hybrid DFT (HSE06) predicts that AgNbO3 (P4mm) has a calculated E_g of 2.80 eV. Experimentally, AgNbO3 (phase not stated) has a band gap of 2.7 eV.
r2SCAN+rVV10 gives Mg2MnN2 (Ibca) a net spin moment of 0.00 μB per atom.
hybrid DFT (HSE06) gives F14Ni2Zn3 (R-3) a calculated lowest direct bandgap of 2.60 eV.
the study of a defect (r2SCAN, against HSE06's band edges, with one trapped carrier's self-interaction removed) predicts that the point defect Ag_i in h-MgO (P63/mmc) has a formation energy of the defect with the Fermi level at mid-gap, under growth conditions that favour it of 5.15 eV and a formation energy of interstitial Ag at mid-gap, referenced to elemental Ag of 5.15 eV.
r2SCAN+rVV10 predicts that the point defect H_i in HfMgPt2Sb2 (P-4m2) has a binding energy of a single interstitial H atom of -1.23 eV, a volume change on inserting one H atom of 1.6 Å3 and a change in total magnetic moment of the cell on adding one H atom of 0.00 Bohr magnetons.
DFT (PBEsol) predicts that MgPd5Te4 (C2) has a calculated E_g of 0.00 eV.
hybrid DFT (HSE06) predicts that GeTe4Y2 (R-3m) has a calculated lowest direct bandgap of 1.68 eV and a calculated E_g (with SOC) of 1.41 eV.
hybrid DFT (HSE06) gives AlGaTe3 (Cc) a calculated lowest direct bandgap of 1.86 eV and a calculated E_g (with SOC) of 1.23 eV.
DFT (r2SCAN) gives Al2Cr3O12 (P21/c) a bulk modulus B_0 of 36 GPa.
DFT (r2SCAN) gives a Hf2Si2Ti(201) slab (P4/mbm) a surface formation energy of 2.08 J m⁻².
RPBE predicts that the (11-20) surface of Sc3Co4Sn (R-3m) has a RPBE adsorption energy of N of -2.13 eV.
hybrid DFT (HSE06) predicts that AlCuMg2S4 (Pmn21) has a calculated lowest direct bandgap of 3.57 eV.
DFT (r2SCAN) predicts that AuCa (Cmcm) has a net spin moment of 0.00 μB per atom.
r2SCAN+U predicts that a neutral O vacancy in NiSc2O4 (P4122) has a net magnetic moment of the vacancy supercell relative to the pristine supercell of 0.00 Bohr magnetons.
DFT (r2SCAN) predicts that a CoF6MnPb(2-1-12) slab (P312) has an ionisation energy of 5.10 eV.
r2SCAN+rVV10 predicts that Mo2SeTe3 (R3m) has a ρ of 7.41 g/cm^3, an energy above the convex hull of competing phases of 27 meV per atom and a cohesion energy of 4.09 eV atom⁻¹.
DFT (r2SCAN) predicts that NiPt2Y (P63/mmc) has a modulus of rigidity (G) of 46 GPa and a Young's modulus E of 124 GPa.
DFT (r2SCAN) predicts that CoLiO8V4 (R3m) has a ρ of 4.64 g/cm^3, an energy above the convex hull of competing phases of 49 meV per atom, a cohesion energy of 5.81 eV atom⁻¹ and a D(E_F) of 0.09 per eV per atom.
DFT (r2SCAN) gives a CsPZn(11-22) slab (P63/mmc) an ionisation energy of 2.76 eV.
DFT (r2SCAN) gives CoTeSe (Pbca) a bulk modulus B_0 of 80 GPa.
DFT (r2SCAN) gives Ca5Ga7Ni6Rh6 (R-3m) a modulus of rigidity (G) of 57 GPa and a Young's modulus E of 148 GPa.
a search for hops corrected in HSE06 (with a learned potential, which alone relaxed some or all structures) gives cubic BaO3Zr (ion: H, by: interstitial, directions: 1) a lowest barrier to long-range interstitial H migration with the HSE06 hybrid functional of 0.38 eV.
r2SCAN+rVV10 predicts that Ac3IrMg (Cmcm) has a ρ of 8.05 g/cm^3, an energy above the convex hull of competing phases of 68 meV per atom, a cohesion energy of 4.53 eV atom⁻¹ and a D(E_F) of 0.88 per eV per atom.
DFT (r2SCAN) gives CaInNi5 (R-3m) a volume per atom of 14.2 Å³/atom.
DFT (r2SCAN) gives a CuNi3Ti(0001) slab (P-3m1) (spin-paired calculation) a surface formation energy of 1.64 J m⁻².
RPBE gives a Li4MgO3(100) slab (Pbcn) (remark: on (100), nearest to Li and O) a RPBE energy barrier for dissociative chemisorption of H2(g) of 0.33 eV and an E_TS for H2 dissociation in RPBE of 0.33 eV.
DFT (r2SCAN) predicts that the (110) surface of PtZn3 (Pm-3m) has a surface formation energy of 1.15 J m⁻².
r2SCAN+U gives Na2O4PdTi (I4/mmm) a volume per atom of 11.9 Å³/atom.
r2SCAN+U, scaled to measurement gives Mg2Be3(PO4)3(OH)·6H2O (P63) a r2SCAN+U-derived photon energy of Mn(II) emission of 1.94 eV.
DFT (r2SCAN) predicts that Cu21IrMg14Rh6 (P-1) has a net spin moment of 0.00 μB per atom.
DFT (r2SCAN) gives CaBe(CO3)2 (P-4) an E_form of -2.16 eV atom⁻¹.
DFT (r2SCAN) gives an AlCl4In(210) slab (Pnma) a surface formation energy of 0.07 J m⁻².